DFT results

hexagonal GaN, germanium-iron pair (GeGa–FeGa), charge 0, spin 2, about C1 symmetry, nucleus: Ga with 4 N at 1.90 to 2.00 Å, 3.17 Å from the atom with the most spin / r²SCAN on HSE06 geometries (remark: the isotropic part lacks core polarization; in a test radical the isotropic part was over 25% off the all-electron value) / ⁶⁹Ga isotropic hyperfine coupling 9.77 MHz / axial hyperfine coupling constant b of ⁶⁹Ga (with A∥ = a + 2b) 0.55 MHz